According to HSE06, the point defect Ni_As in AsNbO₄ (P1̄, no. 2) (1 in every 6 substituted) (remark: doubtful: it includes the strain energy of another functional's geometry) has a ΔE_sub of 2.23 eV.
At the PBEsol level, bridgmanite (MgSiO₃) shows a theoretical largest E_g near the Fermi energy of 5.773 eV and a theoretical highest occupied to lowest unoccupied eigenvalue gap of 5.773 eV. In the lab, MgSiO3 (enstatite, Pbca) shows a band gap of 8.8 eV (300 K, normal-incidence specular reflectance).
According to HSE06, F substituting for Cl (site 1 of 2) in RbICl6 (C2/m) (1 in 24) (remark: doubtful: it includes the strain energy of another functional's geometry) has a ΔE_sub of -1.64 eV.
At the PBEsol level, BaMg₂PNO₈ (P3, no. 143) shows a highest zone-center phonon frequency of the computed cell of 1173 cm-1.